| crystal | symmetry | case | theory | remark | result |
|---|---|---|---|---|---|
| Hf$_2$PtSe$_4$Te$_2$ | #8 | two-dimensional (2D) nanosheet, 1-layer | rVV10 | - | cleavage energy E$_{cl}$ 0.41 J/m^2 |
| HfTa5Mo6 | Immm | (001) surface, 20.4 Å film | HSE06 | - | work function 4.80 eV |
| PdSeO$_3$ | - | neutral palladium vacancy defect in a sheet, supercell size: 40 atoms | PBEsol | doubtful | work function 5.47 eV |
| Zr$_3$Sn | #221 | indium substitutional on tin, 1 out of 8 | r2SCAN | - | lattice parameter along the a axis 4.468 Å; average distance from the dopant site to its 12 nearest neighbors 3.163 Å; volume change per atom -0.021 % |
| Fe$_5$CoPd$_2$Ni$_2$ | #123 | - | r2SCAN | - | compression modulus 184 GPa |
| AuCuTeSe$_3$ | #11 | niobium substitutional on tellurium, 1 out of 4 | HSE06 | - | calculated HOMO-LUMO gap 0.000 eV |
| Na$_2$Pb$_2$S$_3$ | #2 | indium substitutional on lead, 1 out of 10 | r2SCAN | - | lattice parameter along the a axis 4.289 Å; lattice parameter b 7.075 Å; lattice parameter c 7.310 Å; average distance from the dopant site to its 5 nearest neighbors 2.829 Å; volume change per atom -0.850 % |
| β′-Mg$_9$Si$_5$ | - | aluminum substitutional on magnesium (11-fold site), 1 out of 18 | r²SCAN+SOC | doubtful: it includes the strain energy of another functional's geometry | energy of substitution 1.02 eV |
| IrRh2CoAl4 | R-3m | - | r²SCAN+rVV10 | - | DOS within ~0.2 eV of E$_F$ 0.360 states/eV per atom |
| ordered Cs$_{0.5}$K$_{0.5}$MgSb$_{0.5}$As$_{0.5}$ | #44 | - | HSE06 | - | heat of formation -0.71 eV/atom |
| tetragonal SmCo2B2 (101) | I4/mmm, tetragonal | 6.6 Å slab | PBEsol | - | DOS within ~0.2 eV of E$_F$ 2.107 states/eV per atom; spin polarization P close to the Fermi level 80.10 %; largest atomic spin magnetic moment 5.545 μB |
| Al6PAs4Sb | Pm | Ge substituting for Sb, 1 in 4 | HSE06 | doubtful: it includes the strain energy of another functional's geometry | energy of substitution 1.04 eV |